Relaxed structures from a DFT study of a Si vacancy near the interface of nitrided SiO2 on Si0.75Ge0.25(110) strained to Si

They can include metastable forms and reference structures, such as a clean host or a free molecule. Learned potentials proposed many of the starting structures, and made any amorphous part.

A periodic cell (Ge24H4N8O68Si130, charge +3, net moment 1 μB), relaxed in r2SCAN:
234
Lattice="10.8886 0 0 0 11.5491 0 -0.7137 -0.4219 31.6983" pbc="T T T"
Si 1.347 7.781 0.491
Si 2.533 5.641 0.662
Si 7.768 1.766 0.858
Si 7.961 5.509 0.918
Si 6.678 7.49 0.901
Si 2.82 9.541 0.87
Si 6.54 11.35 0.915
Si 7.954 9.449 1.017
Si 1.23 11.348 0.984
Si 2.34 1.883 1.063
Si 6.514 3.694 1.141
Si 1.065 3.865 1.085
Ge 10.801 7.604 2.603
Si 9.305 1.782 2.715
Si 3.783 5.72 2.738
Si 9.321 5.699 2.821
Si 3.78 1.753 2.932
Si 10.601 3.744 2.946
Ge 5.312 7.527 2.865
Si 3.952 9.502 2.896
Si 9.338 9.512 2.9
Si 5.229 11.422 2.881
Si 10.717 11.41 2.893
Ge 5.113 3.733 3.007
Si 7.958 1.799 4.692
Si 2.506 5.665 4.723
Si 1.131 7.569 4.716
Si 1.142 3.759 4.801
Si 6.627 3.752 4.842
Si 7.996 5.672 4.781
Ge 2.525 9.484 4.806
Si 6.586 11.461 4.796
Ge 2.475 1.772 4.894
Si 6.605 7.557 4.859
Ge 7.979 9.494 4.853
Si 1.091 11.408 4.859
Ge 9.29 1.783 6.699
Si 3.888 5.657 6.672
Si 9.331 5.693 6.719
Si 10.699 7.585 6.701
Ge 3.915 1.81 6.84
Ge 10.711 3.743 6.775
Si 5.287 3.755 6.769
Si 5.241 7.571 6.766
Si 3.899 9.508 6.774
Si 9.325 9.489 6.822
Si 5.288 11.398 6.772
Si 10.672 11.384 6.784
Si 7.957 1.784 8.697
Si 1.173 3.7 8.738
Si 6.61 3.71 8.691
Ge 2.532 5.65 8.666
Ge 7.969 5.659 8.682
Si 1.152 7.604 8.663
Si 6.577 7.601 8.711
Si 2.556 9.478 8.707
Si 7.976 9.486 8.749
Ge 1.153 11.424 8.736
Si 6.624 11.411 8.714
Si 2.545 1.802 8.79
Si 9.305 1.793 10.638
Si -0.177 3.67 10.648
Si 3.918 5.676 10.62
Si -0.155 7.618 10.644
Si -0.222 -0.135 10.698
Si 3.869 1.781 10.724
Ge 5.254 3.713 10.658
Ge 9.383 5.656 10.663
Si 5.253 7.582 10.658
Si 3.864 9.467 10.666
Si 9.329 9.489 10.68
Ge 5.274 11.392 10.708
Si 1.178 -0.147 12.593
Si 7.952 1.796 12.579
Si 1.166 3.659 12.568
Si 6.592 3.715 12.618
Ge 2.478 5.652 12.56
Si 1.143 7.618 12.618
Si 6.569 7.565 12.598
Si 2.549 9.496 12.613
Si 6.649 -0.133 12.701
Si 2.544 1.753 12.664
Ge 7.977 5.653 12.661
Ge 8.031 9.449 12.705
Si -0.218 3.744 14.449
Si 5.211 3.665 14.538
Ge 3.919 5.679 14.506
Si 3.919 9.568 14.535
Ge -0.16 -0.19 14.564
Si 3.896 1.732 14.61
Ge 9.293 1.771 14.559
Si 9.364 5.666 14.612
Si 5.269 7.657 14.57
Si 5.335 -0.134 14.664
Si -0.035 7.48 14.668
Si 9.423 9.397 14.694
Si 1.052 3.524 16.345
Si 6.526 3.709 16.43
Si 6.676 7.666 16.45
Si 2.486 1.728 16.51
Ge 7.917 5.641 16.535
Ge 1.64 7.33 16.535
Si 2.631 9.539 16.485
Si 1.092 -0.202 16.572
Ge 7.922 1.796 16.573
Si 8.112 9.501 16.649
Si 6.612 -0.204 16.698
Si 3.675 5.822 18.014
Si 5.049 3.788 18.215
Si 5.18 7.661 18.204
Si -0.121 3.805 18.306
Si 9.465 5.735 18.318
Si 0.113 7.474 18.368
Si 3.704 1.803 18.478
Si 9.361 1.884 18.451
Si 3.792 9.486 18.513
Si -0.23 -0.07 18.558
Si 5.112 -0.047 18.584
Si 9.536 9.372 18.578
O 6.094 4.176 19.446
O 0.986 4.016 19.503
O 3.227 5.874 19.585
O 5.897 7.372 19.635
H 8.548 2.015 19.694
O 2.717 8.972 19.658
O 0.721 0.235 19.849
O 9.085 5.96 19.915
O 8.69 8.982 19.928
N 0.664 7.128 20.01
O 5.656 0.467 20.09
N 3.147 1.399 20.114
Si 1.84 8.141 20.78
Si 1.647 1.068 20.878
Si 10.287 6.372 20.978
Si 4.609 1.312 21.064
Si 1.046 3.952 21.142
Si 5.928 4.087 21.082
Si 3.43 5.741 21.219
Si 5.904 7.152 21.245
O 4.902 2.879 21.305
O 0.881 2.379 21.468
N 5.154 5.59 21.55
Si 8.545 8.48 21.483
O 2.512 4.473 21.62
O 1.092 9.302 21.622
O 7.425 7.332 21.666
O 7.303 3.573 21.786
N -0.226 4.909 21.801
N 2.831 7.22 21.883
O 9.834 7.602 21.936
O 5.152 8.348 22.036
O 1.981 0.168 22.152
O 8.252 9.81 22.314
O 4.652 0.667 22.523
O 8.219 0.94 22.474
Si 1.722 10.262 22.765
Si 7.776 2.462 22.923
Si 3.836 8.176 22.974
O 3.121 9.597 23.224
Si 8.04 11.067 23.299
Si 9.995 4.529 23.37
O 9.139 3.138 23.499
O 8.98 5.691 23.84
Si 5.51 0.794 23.901
O 6.455 2.16 23.872
O 6.546 11.092 23.934
O 0.718 10.409 23.975
O 0.464 4.476 24.259
O 4.252 7.604 24.423
O 9.082 10.878 24.505
O 6.747 6.859 24.705
O 4.423 0.71 25.102
Si -0.347 10.632 25.139
Si 8.149 6.167 25.159
Si 5.333 6.997 25.48
Si 0.915 5.201 25.631
O 0.771 6.836 25.584
O 4.801 5.543 25.881
O 9.028 7.295 25.903
O 0.025 0.421 25.971
O 2.38 4.651 26.046
H 7.86 5.021 26.029
O -0.257 9.319 26.087
Si -0.383 7.726 26.361
Si 4.137 -0.049 26.51
O 4.949 10.125 26.494
O -0.249 4.771 26.676
Si 3.822 4.704 26.819
O 5.546 7.75 26.91
O 2.606 11.102 26.922
O 4.642 3.314 27.039
Si -0.447 0.82 27.464
O 8.952 0.184 27.612
Si 5.612 9.194 27.624
O 4.745 0.827 27.717
O -0.449 2.4 27.715
O 7.133 9.698 27.846
Si -0.189 3.951 28.049
O -0.248 7.442 27.952
Si 4.847 2.316 28.299
O 3.576 5.345 28.295
Si 1.891 10.76 28.351
O 0.601 0.158 28.519
O 1.496 9.211 28.611
Si 8.191 10.673 28.562
O 1.261 4.194 28.701
O 9.604 4.559 29.076
O 4.804 9.24 29.064
O 6.199 2.313 29.197
Si 0.713 7.892 29.16
O 9.332 9.737 29.226
O 3.634 2.709 29.279
Si 2.327 5.239 29.326
O 1.786 6.741 29.494
O 2.955 11.076 29.554
O 7.429 -0.007 29.699
O 8.608 2.391 30
Si 7.259 1.535 30.166
Si 4.001 10.03 30.242
Si 9.132 3.85 30.44
H 2.665 0.989 30.704
N -0.1 8.04 30.698
Si 9.669 9.348 30.748
Si 3.425 3.101 30.826
N 2.656 4.654 30.918
O 8.079 4.809 31.213
O 4.978 10.903 31.194
O 3.136 9.085 31.258
N 2.604 1.736 31.392
O -0.512 3.528 31.401
H 5.054 7.091 31.42
O 4.865 3.326 31.508
O 8.288 8.933 31.459
O -0.576 10.662 31.47

A periodic cell (Ge24H4N8O68Si130, charge +4), relaxed in r2SCAN:
234
Lattice="10.8886 0 0 0 11.5491 0 -0.7137 -0.4219 31.6983" pbc="T T T"
Si 1.345 7.781 0.478
Si 2.542 5.635 0.652
Si 7.775 1.762 0.854
Si 7.959 5.507 0.901
Si 6.67 7.491 0.897
Si 2.824 9.539 0.864
Si 6.535 11.355 0.907
Si 7.952 9.445 1.009
Si 1.219 11.345 0.982
Si 2.332 1.877 1.052
Si 6.513 3.691 1.133
Si 1.057 3.87 1.074
Ge 10.8 7.602 2.593
Si 9.294 1.784 2.717
Si 3.781 5.719 2.734
Si 9.316 5.703 2.808
Si 3.769 1.762 2.926
Si 10.602 3.739 2.94
Ge 5.309 7.523 2.862
Si 3.942 9.506 2.898
Si 9.328 9.515 2.898
Si 5.224 11.42 2.878
Si 10.713 11.405 2.895
Ge 5.119 3.727 3.007
Si 7.953 1.796 4.697
Si 2.507 5.661 4.721
Si 1.121 7.573 4.708
Si 1.131 3.767 4.799
Si 6.618 3.756 4.847
Si 7.994 5.668 4.768
Ge 2.521 9.482 4.808
Si 6.571 11.468 4.799
Ge 2.473 1.769 4.893
Si 6.595 7.563 4.86
Ge 7.974 9.492 4.851
Si 1.08 11.414 4.863
Ge 9.277 1.788 6.706
Si 3.873 5.663 6.683
Si 9.315 5.701 6.715
Si 10.694 7.58 6.692
Ge 3.902 1.819 6.844
Ge 10.702 3.742 6.774
Si 5.279 3.757 6.776
Si 5.235 7.569 6.768
Si 3.889 9.513 6.779
Si 9.314 9.496 6.824
Si 5.278 11.398 6.776
Si 10.665 11.385 6.788
Ge 1.139 -0.116 8.744
Si 7.947 1.791 8.705
Si 1.156 3.713 8.741
Si 6.594 3.721 8.702
Ge 2.522 5.656 8.681
Ge 7.961 5.662 8.681
Si 1.136 7.614 8.661
Si 6.563 7.61 8.72
Si 2.543 9.483 8.71
Si 6.611 11.422 8.719
Si 2.531 1.808 8.793
Si 7.967 9.488 8.751
Si 9.288 1.809 10.649
Si -0.171 7.625 10.637
Si -0.236 -0.123 10.705
Si 3.854 1.799 10.727
Si -0.188 3.681 10.654
Ge 5.239 3.728 10.669
Si 3.895 5.692 10.651
Ge 9.365 5.668 10.669
Si 5.24 7.589 10.665
Si 3.85 9.478 10.669
Si 9.313 9.503 10.687
Ge 5.257 11.402 10.709
Si 1.173 -0.132 12.592
Si 7.925 1.82 12.585
Si 1.159 3.677 12.57
Si 6.552 3.74 12.648
Ge 2.469 5.67 12.598
Si 1.127 7.633 12.607
Si 6.544 7.58 12.614
Si 2.538 9.507 12.616
Si 6.631 -0.111 12.698
Si 2.536 1.767 12.67
Ge 7.954 5.665 12.663
Ge 8.005 9.464 12.702
Si -0.237 3.754 14.439
Si 3.92 9.591 14.533
Ge -0.165 -0.175 14.558
Si 3.891 1.756 14.617
Ge 9.281 1.778 14.554
Si 5.164 3.715 14.569
Si 9.349 5.68 14.607
Si -0.074 7.511 14.633
Si 5.25 7.667 14.583
Si 5.333 -0.112 14.666
Ge 3.806 5.736 14.651
Si 9.4 9.427 14.681
Si 1.006 3.48 16.341
Si 6.534 3.709 16.425
Ge 1.615 7.368 16.446
Si 6.682 7.677 16.447
Si 2.487 1.731 16.515
Ge 7.917 5.646 16.538
Si 2.629 9.558 16.475
Si 1.083 -0.192 16.569
Ge 7.925 1.796 16.572
Si 6.611 -0.2 16.699
Si 8.118 9.508 16.65
Si 3.8 5.781 18.057
Si 5.103 3.743 18.24
Si 5.202 7.689 18.212
Si -0.126 3.787 18.321
Si 9.474 5.723 18.315
Si 0.146 7.441 18.355
Si 3.708 1.796 18.487
Si 9.352 1.87 18.462
Si 3.789 9.488 18.508
Si -0.223 -0.075 18.562
Si 5.114 -0.051 18.585
Si 9.562 9.36 18.567
O 0.997 4.003 19.5
O 6.146 4.151 19.462
O 3.262 5.853 19.586
O 5.907 7.389 19.645
H 8.533 1.999 19.7
O 2.721 8.967 19.651
O 0.738 0.234 19.842
O 9.099 5.96 19.908
O 8.722 8.957 19.913
N 0.688 7.113 19.999
O 5.663 0.465 20.086
N 3.158 1.398 20.121
Si 1.855 8.133 20.779
Si 1.658 1.061 20.882
Si 10.304 6.362 20.973
Si 4.622 1.31 21.069
Si 1.058 3.943 21.142
Si 5.955 4.078 21.099
Si 3.45 5.73 21.23
O 4.918 2.878 21.305
Si 5.923 7.152 21.256
O 0.891 2.371 21.47
N 5.176 5.585 21.549
Si 8.569 8.473 21.477
O 2.524 4.465 21.618
O 1.104 9.291 21.621
O 7.447 7.327 21.663
O 7.324 3.567 21.809
N -0.217 4.898 21.794
N 2.851 7.213 21.878
O 9.859 7.595 21.928
O 5.172 8.342 22.054
O 1.99 0.156 22.152
O 8.275 9.809 22.294
O 4.665 0.663 22.525
O 8.239 0.933 22.48
Si 1.73 10.251 22.767
Si 7.798 2.451 22.941
Si 3.849 8.17 22.982
O 3.131 9.588 23.226
Si 8.054 11.055 23.294
Si 10.008 4.523 23.369
O 9.161 3.129 23.512
O 8.991 5.686 23.833
Si 5.525 0.782 23.902
O 6.473 2.144 23.883
O 6.556 11.075 23.923
O 0.725 10.396 23.975
O 0.483 4.481 24.248
O 4.256 7.591 24.429
O 9.087 10.855 24.505
O 6.757 6.855 24.702
O 4.435 0.7 25.101
Si -0.339 10.623 25.138
Si 8.16 6.163 25.152
Si 5.345 6.988 25.481
Si 0.928 5.201 25.624
O 0.786 6.836 25.582
O 4.818 5.533 25.883
O 9.04 7.292 25.895
O 0.025 0.417 25.966
O 2.39 4.648 26.044
H 7.873 5.018 26.023
O -0.244 9.317 26.096
Si -0.372 7.722 26.356
Si 4.141 -0.058 26.505
O 4.943 10.11 26.49
O -0.239 4.767 26.663
Si 3.832 4.697 26.815
O 5.557 7.739 26.913
O 2.607 11.102 26.919
O 4.644 3.303 27.035
Si -0.445 0.819 27.457
O 8.95 0.188 27.611
Si 5.613 9.186 27.62
O 4.754 0.813 27.716
O -0.445 2.398 27.714
O 7.13 9.7 27.845
O -0.238 7.431 27.949
Si -0.186 3.951 28.037
Si 4.848 2.305 28.29
O 3.582 5.339 28.293
Si 1.89 10.759 28.344
O 0.598 0.153 28.515
O 1.502 9.209 28.615
Si 8.192 10.672 28.554
O 1.259 4.199 28.703
O 9.601 4.56 29.061
O 4.805 9.237 29.063
O 6.198 2.309 29.197
Si 0.72 7.887 29.153
O 9.332 9.732 29.219
O 3.633 2.697 29.271
Si 2.331 5.239 29.319
O 1.794 6.741 29.506
O 2.952 11.077 29.552
O 7.437 -0.011 29.703
O 8.609 2.392 30.002
Si 7.262 1.532 30.154
Si 4.002 10.034 30.232
Si 9.126 3.858 30.424
H 2.63 0.99 30.681
N -0.102 8.036 30.693
Si 9.665 9.341 30.737
Si 3.42 3.091 30.814
N 2.662 4.649 30.913
O 8.07 4.817 31.195
O 4.98 10.906 31.188
O 3.142 9.092 31.261
N 2.583 1.733 31.378
O -0.522 3.547 31.398
H 5.044 7.083 31.417
O 4.856 3.3 31.511
O 8.284 8.927 31.454
O -0.582 10.653 31.47

A periodic cell (Ge24H4N8O68Si130, charge +2), relaxed in r2SCAN:
234
Lattice="10.8886 0 0 0 11.5491 0 -0.7137 -0.4219 31.6983" pbc="T T T"
Si 1.363 7.781 0.505
Si 2.542 5.642 0.667
Si 7.772 1.772 0.861
Si 7.977 5.513 0.922
Si 6.702 7.497 0.906
Si 2.828 9.546 0.882
Si 6.547 11.351 0.915
Si 7.969 9.461 1.021
Si 1.249 11.355 0.991
Si 2.354 1.889 1.079
Si 6.529 3.7 1.147
Si 1.082 3.866 1.099
Ge 10.81 7.621 2.609
Si 9.317 1.797 2.72
Si 3.795 5.736 2.74
Si 9.333 5.715 2.828
Si 3.798 1.77 2.944
Ge 5.324 7.546 2.866
Si 3.97 9.518 2.903
Si 9.353 9.532 2.902
Si 5.24 11.442 2.884
Si 10.729 11.431 2.896
Ge 5.124 3.756 3.011
Si 10.611 3.764 2.957
Si 7.968 1.831 4.696
Si 2.514 5.697 4.723
Si 1.143 7.599 4.72
Si 6.597 -0.058 4.802
Si 1.151 3.79 4.816
Si 8.006 5.702 4.786
Ge 2.537 9.517 4.81
Ge 2.485 1.805 4.899
Si 6.636 3.781 4.851
Si 6.614 7.584 4.865
Ge 7.988 9.524 4.853
Si 1.104 11.439 4.863
Ge 9.297 1.828 6.711
Si 3.89 5.697 6.681
Si 9.339 5.737 6.728
Si 10.709 7.629 6.696
Si 5.296 3.8 6.777
Ge 10.722 3.787 6.792
Si 5.247 7.613 6.768
Si 9.333 9.536 6.821
Si 3.907 9.553 6.783
Si 5.295 11.444 6.777
Si 10.681 11.43 6.784
Ge 3.918 1.859 6.851
Ge 1.155 -0.062 8.744
Si 6.627 -0.068 8.725
Si 7.965 1.852 8.71
Si 6.607 3.77 8.711
Ge 2.535 5.709 8.67
Ge 7.974 5.714 8.684
Si 1.159 7.669 8.658
Si 6.583 7.662 8.715
Si 2.565 9.544 8.718
Si 7.978 9.549 8.74
Si 2.547 1.863 8.801
Si 1.172 3.765 8.774
Si 3.907 5.76 10.643
Si -0.171 7.696 10.611
Ge 5.288 -0.062 10.725
Si -0.227 -0.045 10.704
Si 3.859 1.865 10.743
Si 9.296 1.886 10.669
Si -0.17 3.747 10.695
Ge 5.25 3.793 10.674
Ge 9.379 5.727 10.674
Si 5.265 7.651 10.657
Si 3.882 9.55 10.678
Si 9.327 9.58 10.67
Ge 2.47 5.757 12.549
Si 1.174 -0.06 12.598
Si 7.986 1.943 12.648
Si 1.169 3.769 12.639
Si 6.583 7.645 12.597
Si 1.119 7.715 12.573
Si 2.546 9.583 12.606
Si 6.673 0.002 12.718
Si 2.542 1.845 12.688
Si 6.537 3.819 12.677
Ge 7.978 5.71 12.672
Ge 8.003 9.551 12.671
Si 5.258 7.741 14.525
Si 3.94 9.678 14.516
Ge -0.181 -0.104 14.558
Si 3.885 1.849 14.649
Ge 9.412 1.956 14.602
Si 5.092 3.86 14.579
Si 9.397 5.713 14.608
Si -0.142 7.619 14.558
Si 5.341 -0.02 14.662
Si 0.003 3.901 14.664
Ge 3.686 5.939 14.672
Si 9.348 9.516 14.658
Ge 1.563 7.474 16.276
Si 6.522 3.722 16.4
Si 6.61 7.644 16.432
Si 2.594 9.631 16.422
Si 1.094 -0.094 16.547
Si 2.461 1.824 16.535
Ge 7.95 1.819 16.547
Ge 7.918 5.655 16.505
Si 1.527 3.982 16.586
Si 8.066 9.485 16.636
Si 6.622 -0.178 16.685
Si 3.53 5.358 18.004
Si 4.982 7.407 18.083
Si 5.163 3.617 18.261
Si -0.046 3.764 18.271
Si 9.498 5.667 18.257
Si 0.153 7.404 18.283
Si 9.391 1.898 18.425
Si 3.752 9.359 18.435
Si -0.233 -0.079 18.519
Si 3.741 1.67 18.464
Si 9.575 9.341 18.498
Si 5.129 -0.192 18.577
O 6.209 4.05 19.474
O 5.701 7.222 19.541
O 0.948 3.961 19.572
O 3.179 5.666 19.58
O 2.698 8.921 19.631
H 8.612 2.042 19.687
O 0.705 0.199 19.833
O 9.112 5.875 19.857
O 8.737 8.945 19.856
N 0.666 7.068 19.954
O 5.641 0.336 20.095
N 3.153 1.33 20.111
Si 1.839 8.063 20.742
Si 1.647 1.004 20.866
Si 10.289 6.299 20.929
Si 4.614 1.219 21.056
Si 5.96 3.997 21.094
Si 5.859 7.056 21.148
Si 1.03 3.875 21.191
Si 3.419 5.619 21.207
O 4.939 2.781 21.297
Si 8.533 8.417 21.389
O 0.886 2.297 21.508
N 5.15 5.49 21.529
O 7.4 7.271 21.471
O 1.088 9.202 21.619
O 2.497 4.381 21.694
O 7.324 3.518 21.838
N -0.238 4.862 21.817
N 2.844 7.131 21.83
O 9.801 7.527 21.879
O 5.166 8.252 21.997
O 1.983 0.076 22.123
O 8.219 9.728 22.254
O 4.66 0.594 22.528
O 8.236 0.874 22.471
Si 1.734 10.174 22.741
Si 7.802 2.392 22.946
Si 3.847 8.088 22.926
O 3.141 9.513 23.177
Si 8.045 10.98 23.257
Si 9.987 4.488 23.381
O 9.159 3.077 23.529
Si 5.527 0.721 23.896
O 6.481 2.078 23.892
O 8.962 5.641 23.852
O 6.56 11.014 23.919
O 0.766 10.333 23.983
O 0.458 4.447 24.271
O 4.252 7.538 24.392
O 9.107 10.773 24.444
O 6.751 6.835 24.707
O 4.442 0.661 25.101
Si -0.331 10.574 25.112
Si 8.144 6.134 25.168
Si 5.33 6.966 25.469
Si 0.917 5.172 25.637
O 0.777 6.807 25.598
O 0.007 0.38 25.936
O 4.808 5.512 25.886
O 9.033 7.26 25.904
O 2.384 4.621 26.046
H 7.847 5.001 26.052
O -0.252 9.285 26.093
Si -0.382 7.694 26.37
Si 4.15 -0.079 26.513
O 4.976 10.105 26.505
O -0.243 4.745 26.687
Si 3.825 4.676 26.821
O 5.535 7.725 26.9
O 2.618 11.064 26.914
O 4.644 3.286 27.042
Si -0.45 0.782 27.434
O 8.947 0.149 27.594
Si 5.62 9.161 27.633
O 4.74 0.805 27.722
O -0.447 2.363 27.692
O 7.145 9.649 27.869
O -0.261 7.423 27.963
Si -0.181 3.91 28.05
Si 4.854 2.293 28.305
O 3.575 5.32 28.295
Si 1.897 10.727 28.342
O 0.602 0.122 28.486
O 1.507 9.177 28.603
Si 8.199 10.646 28.565
O 1.274 4.145 28.699
O 9.621 4.525 29.081
O 4.806 9.216 29.069
O 6.212 2.289 29.192
Si 0.712 7.87 29.165
O 9.354 9.73 29.231
O 3.649 2.693 29.291
Si 2.325 5.206 29.327
O 1.771 6.704 29.482
O 2.955 11.053 29.548
O 7.44 -0.024 29.695
O 8.62 2.373 30.002
Si 7.27 1.517 30.172
Si 4.005 10.016 30.246
Si 9.146 3.828 30.452
H 2.69 0.976 30.725
N -0.084 8.038 30.707
Si 3.441 3.094 30.837
Si 9.691 9.351 30.756
N 2.658 4.64 30.92
O 8.097 4.797 31.217
O 4.982 10.896 31.191
O 3.142 9.075 31.264
N 2.63 1.727 31.409
O -0.499 3.505 31.413
H 5.081 7.106 31.422
O 4.882 3.338 31.51
O 8.307 8.943 31.463
O -0.553 10.669 31.469

A periodic cell (Ge24H4N8O68Si130), relaxed in r2SCAN:
234
Lattice="10.8886 0 0 0 11.5491 0 -0.7137 -0.4219 31.6983" pbc="T T T"
Si 1.342 7.764 0.513
Si 2.515 5.631 0.682
Si 7.755 1.754 0.868
Si 7.96 5.487 0.946
Si 6.688 7.465 0.924
Si 2.813 9.525 0.882
Si 6.545 11.321 0.933
Si 7.957 9.431 1.035
Si 1.242 11.334 1.001
Si 2.349 1.87 1.084
Si 1.07 3.837 1.103
Si 6.506 3.677 1.156
Ge 10.794 7.575 2.626
Si 9.311 1.748 2.724
Si 3.776 5.69 2.753
Si 9.316 5.662 2.849
Si 3.79 1.709 2.946
Ge 5.309 7.499 2.885
Si 3.958 9.463 2.901
Si 9.343 9.478 2.913
Si 5.23 11.392 2.89
Si 10.717 11.384 2.903
Ge 5.099 3.71 3.014
Si 10.595 3.722 2.955
Si 7.951 1.76 4.695
Si 2.497 5.63 4.74
Si 1.133 7.523 4.742
Si 1.145 3.709 4.809
Si 7.987 5.635 4.81
Ge 2.521 9.448 4.815
Si 6.59 11.409 4.807
Ge 2.47 1.736 4.899
Si 6.623 3.705 4.851
Si 6.604 7.506 4.882
Ge 7.975 9.454 4.871
Si 1.094 11.361 4.87
Ge 9.288 1.727 6.703
Si 3.885 5.599 6.687
Si 9.333 5.638 6.74
Si 10.695 7.541 6.726
Si 5.283 3.703 6.777
Ge 10.709 3.698 6.776
Si 5.234 7.523 6.79
Si 3.895 9.449 6.787
Si 9.321 9.432 6.841
Si 5.281 11.346 6.78
Si 10.666 11.334 6.792
Ge 3.91 1.749 6.852
Si 7.943 1.722 8.692
Si 1.167 3.637 8.739
Si 6.609 3.648 8.7
Ge 2.53 5.592 8.679
Ge 7.962 5.608 8.696
Si 1.152 7.54 8.687
Si 6.568 7.538 8.744
Si 2.552 9.421 8.725
Si 6.617 11.342 8.723
Si 2.533 1.742 8.802
Si 7.968 9.425 8.77
Ge 1.144 11.351 8.753
Si 9.294 1.71 10.629
Si -0.207 3.599 10.627
Si 3.904 5.609 10.639
Si 3.869 1.72 10.729
Ge 5.255 3.659 10.659
Ge 9.37 5.596 10.683
Si 5.245 7.513 10.694
Si -0.155 7.553 10.673
Si 3.861 9.4 10.688
Si 9.304 9.4 10.718
Si -0.24 11.336 10.714
Ge 5.272 11.329 10.723
Si 1.127 3.6 12.533
Ge 2.47 5.565 12.546
Si 7.963 1.731 12.574
Si 6.606 3.634 12.615
Si 1.152 7.545 12.65
Si 2.543 9.441 12.638
Si 1.176 11.35 12.601
Si 2.538 1.706 12.663
Ge 7.969 5.595 12.686
Si 6.476 7.451 12.703
Si 6.662 11.344 12.707
Ge 7.989 9.336 12.754
Ge 9.316 1.783 14.538
Si 5.212 3.577 14.493
Si -0.149 3.707 14.484
Si 3.919 1.63 14.604
Si 9.406 5.62 14.613
Si 3.915 9.463 14.572
Ge -0.182 11.34 14.564
Ge 3.588 5.325 14.702
Si 0.009 7.443 14.722
Si 5.085 7.426 14.663
Si 9.441 9.351 14.712
Si 5.346 11.318 14.66
Si 1.549 3.94 16.09
Si 2.449 1.801 16.447
Si 6.492 3.722 16.417
Si 6.644 7.641 16.439
Ge 7.924 5.641 16.52
Si 2.619 9.606 16.51
Si 1.107 -0.139 16.551
Ge 7.939 1.84 16.556
Si 8.085 9.492 16.632
Si 6.643 -0.183 16.688
Ge 1.678 7.401 16.671
Si 3.601 5.98 18.026
Si 0.16 4.021 18.052
Si 4.961 3.901 18.175
Si 9.539 5.808 18.241
Si 5.192 7.69 18.217
Si 9.584 2.1 18.261
Si 3.708 1.85 18.411
Si 0.079 7.632 18.374
Si -0.242 0.024 18.511
Si 3.837 9.542 18.509
Si 5.129 0.019 18.559
Si 9.487 9.468 18.575
O 1.058 4.129 19.441
O 6.012 4.257 19.43
H 8.902 2.435 19.55
O 3.226 5.997 19.634
O 5.895 7.461 19.678
O 2.776 9.04 19.697
O 0.706 0.251 19.837
O 9.139 5.956 19.858
O 8.642 9.073 19.943
N 0.672 7.209 20.001
O 5.673 0.545 20.077
N 3.147 1.435 20.074
Si 1.644 1.111 20.824
Si 1.859 8.199 20.769
Si 10.306 6.42 20.93
Si 4.598 1.367 21.026
Si 1.067 4.015 21.067
Si 5.89 4.14 21.056
Si 3.428 5.809 21.237
O 4.876 2.93 21.323
Si 5.9 7.2 21.267
O 0.883 2.441 21.386
Si 8.538 8.516 21.47
O 2.513 4.529 21.623
N 5.149 5.641 21.586
O 1.101 9.356 21.621
O 7.278 3.609 21.744
O 7.426 7.364 21.689
N -0.2 4.961 21.772
N 2.819 7.28 21.92
O 9.827 7.632 21.906
O 1.96 0.242 22.138
O 5.165 8.389 22.096
O 8.21 0.972 22.448
O 8.266 9.823 22.355
O 4.642 0.707 22.494
Si 1.726 10.329 22.745
Si 7.761 2.503 22.871
Si 3.823 8.234 22.992
O 3.122 9.668 23.238
Si 10 4.566 23.315
Si 8.039 11.108 23.286
O 9.129 3.181 23.443
O 6.45 2.194 23.843
O 8.982 5.724 23.811
Si 5.5 0.829 23.864
O 6.542 11.132 23.919
O 0.718 10.462 23.962
O 0.438 4.492 24.258
O 4.226 7.659 24.455
O 9.078 10.955 24.507
O 6.727 6.868 24.698
O 4.426 0.723 25.086
Si 8.138 6.177 25.123
Si -0.351 10.664 25.12
Si 5.315 7.02 25.476
Si 0.892 5.206 25.63
O 0.75 6.842 25.592
O 4.776 5.567 25.88
O 9.007 7.297 25.897
O 0.039 0.43 25.981
O 2.363 4.662 26.046
H 7.856 5.019 25.979
O -0.282 9.33 26.047
Si -0.406 7.742 26.353
Si 4.145 -0.037 26.494
O 4.974 10.146 26.497
O -0.259 4.77 26.688
Si 3.806 4.718 26.821
O 5.548 7.761 26.911
O 2.618 11.094 26.914
O 4.635 3.332 27.042
Si -0.438 0.817 27.474
O 8.964 0.173 27.618
Si 5.62 9.203 27.63
O 4.734 0.85 27.701
O -0.453 2.397 27.721
O -0.278 7.477 27.947
O 7.146 9.689 27.851
Si -0.19 3.948 28.061
Si 4.84 2.33 28.304
O 3.568 5.35 28.3
Si 1.905 10.753 28.348
O 0.619 0.159 28.519
O 1.495 9.206 28.595
Si 8.197 10.671 28.575
O 1.271 4.177 28.69
O 9.616 4.55 29.101
O 4.808 9.237 29.063
O 6.194 2.311 29.195
Si 0.697 7.896 29.162
O 9.336 9.743 29.244
O 3.629 2.716 29.285
Si 2.319 5.23 29.336
O 1.759 6.728 29.458
O 2.97 11.063 29.547
O 7.413 -0.003 29.686
O 8.597 2.385 29.984
Si 7.247 1.533 30.185
Si 4 10.012 30.256
Si 9.141 3.826 30.464
H 2.7 0.976 30.727
N -0.099 8.036 30.7
Si 3.423 3.101 30.841
Si 9.672 9.345 30.77
N 2.643 4.651 30.922
O 8.095 4.783 31.24
O 3.12 9.063 31.246
O 4.975 10.88 31.206
N 2.612 1.731 31.403
O -0.497 3.471 31.4
H 5.068 7.08 31.438
O 4.868 3.339 31.506
O 8.288 8.923 31.464
O -0.572 10.661 31.478
